Computed values

At the TM level, Zr₂Pt₂Se₇Te [P3m1, No. 156] (remark: doubtful: it includes the strain energy of another functional's geometry) shows a heat of formation of -0.87 eV per atom.
At the PBEsol+SOC level, HfNbFe [Imma] shows a computed VBM–CBM gap of 0.00 eV.
At the r2SCAN level, NbWSbP [Imm2] shows a heat of formation of -0.24 eV per atom.
At the PBEsol level, PtNiGa [P6₃/mmc, No. 194] shows a min. optical phonon freq. at Γ (imag. as negative) of 85.03 cm-1.
According to PBEsol+SOC, SrCoCu2O4 [P4/mmm] has a density of electronic states g(E) within roughly 0.2 eV on either side of the Fermi level of 0.703 states/eV per atom, a maximum local spin moment of 1.317 μB and a magnitude of the largest atomic orbital magnetic moment of 0.146 μB.
According to PBEsol, BaRh₃Ge₂ [P6/mmm, No. 191] has a GH of 72.79 GPa, an E_Hill of 186.4 GPa, a C11 of 219.6 GPa, a C12 of 63.70 GPa, a C13 of 118.2 GPa and a C33 of 265.8 GPa.
According to HSE06, Ag₃Al₅ [Pmm2, No. 25] has a density of electronic states g(E) within roughly 0.2 eV on either side of the Fermi level of 0.251 states/eV per atom.
At the HSE06 level, Ag₂SrCdCl₆ [R3, No. 146] shows a heat of formation of -1.40 eV per atom.
At the HSE06 level, Au₄O₃ [I4₁/amd, No. 141] shows a min. optical phonon freq. at Γ (imag. as negative) of -532.6 cm-1.
At the HSE06 level, CuGa₂S₃Br [Cm, No. 8] shows a computed VBM–CBM gap of 2.21 eV.
At the optB88-vdW level, ClF₃ [Cmc2₁, No. 36] shows a computed VBM–CBM gap of 2.56 eV.
According to r2SCAN, BaPtZn [P6₃/mmc, No. 194] (uniaxial strain ε = -1% along [11-20]) has an a-axis lattice constant of 4.444 Å, a unit cell dimension c of 9.206 Å, a calculated density of 8.462 g/cm³, an average nearest-neighbor distance ⟨dNN⟩ of 2.843 Å, a shortest center-to-vertex distance in the Pt coordination polyhedron of 2.554 Å and a d_max from Pt to its first coordination shell of 2.558 Å.
According to MS-B86bl, ScAuAg2 [I4/mmm] has a cell volume per atom of 17.9 Å^3/atom.
According to SevenNet-l3i5 (machine-learned potential), BiAlPAs [R3m, No. 160] has a heat of formation of -0.14 eV per atom.
At the PBEsol level, Mo4AlPt3 [Amm2] (remark: without LO-TO splitting) shows a maximum zone-center phonon frequency (no LO-TO splitting) of 325 cm-1.
According to HSE06, LuVO₄ [I4₁/amd, No. 141] (constrained to the BiVO₄ lattice) has a computed VBM–CBM gap of 4.31 eV. In the lab, unstrained LuVO4 (I41/amd) shows a band gap of 3.8 eV (single crystal).
At the PET-OMat-S (machine-learned potential) level, Sr₂HfS₄ [I4/mmm, No. 139] (remark: without LO-TO splitting) shows a maximum zone-center phonon frequency (no LO-TO splitting) of 375 cm-1.
According to HISS, EuPtSn₂Si [I4mm, No. 107] has a cell volume per atom of 22.7 Å^3/atom.
According to PBEsol, Ba₃InO [Pm-3m, No. 221] (+2% isotropic strain within the (001) plane) has a cell volume per atom of 32.5 Å^3/atom.
According to r2SCAN, InGa₃NP₂As [Pmm2, No. 25] has a heat of formation of -0.38 eV per atom.
At the HSE06 level, NbWO4 [P2/m] (remark: doubtful: it includes the strain energy of another functional's geometry) shows a heat of formation of -1.78 eV per atom.
According to HSE06, HfIn2Ga [I-4m2] has a computed VBM–CBM gap of 0.00 eV.
At the PBEsol+U level, FeTaO4 [I-4m2] (-2.4% biaxial strain in the (001) plane) shows a maximum local spin moment of 4.189 μB. In the lab, unstrained FeTaO4 (P42/mnm) shows an ordered moment of 2.96 μB (for Fe, 77 K).
At the r2SCAN level, CaLa2Zn [P4/mmm] (-1.6% biaxial strain in the (100) plane) shows a density of electronic states g(E) within roughly 0.2 eV on either side of the Fermi level of 1.047 states/eV per atom, a strain energy Es of 1.920 meV/atom and a mean biaxial stress (tension positive) of -0.603 GPa.
According to PBEsol, TaPt [Pmma, No. 51] has a cell volume per atom of 15.9 Å^3/atom.
At the r2SCAN level, Ca₂Ag₃Au [R-3m, No. 166] (constrained to the Ca₂Pd₃Au lattice) (remark: without LO-TO splitting) shows a maximum zone-center phonon frequency (no LO-TO splitting) of 252 cm-1.
At the r2SCAN level, Ti₂Ir [I4/mmm, No. 139] shows a min. optical phonon freq. at Γ (imag. as negative) of 174.8 cm-1, a phonon-induced electrical resistivity parallel to the basal plane at 300 K of 7.790 uOhm cm, an e-ph resistivity at 300 K (I ∥ c) of 16.41 uOhm cm, an electron-phonon coupling parameter of 0.155 and a 300 K electron mean free path of 16.58 nm.
According to LAK, MgCu₃B [Pm-3m, No. 221] has a heat of formation of 0.10 eV per atom.
According to PBEsol+SOC, YNi₂Ga₂C [P4/mmm, No. 123] has a computed VBM–CBM gap of 0.00 eV.
According to HSE12+SOC, hexagonal WC (uniaxial strain ε = +2.4% along [0001]) has a density of electronic states g(E) within roughly 0.2 eV on either side of the Fermi level of 0.068 states/eV per atom, a strain energy Es of 18.44 meV/atom and a uniaxial stress σ (positive in tension) of 23.65 GPa.
At the r2SCAN level, CsNa2I3 [P-3m1] shows a heat of formation of -1.67 eV per atom.
According to PBEsol, IrB [I4₁md, No. 109] (remark: doubtful) has a bare in-plane plasma frequency ωp,ab of 3.243 eV.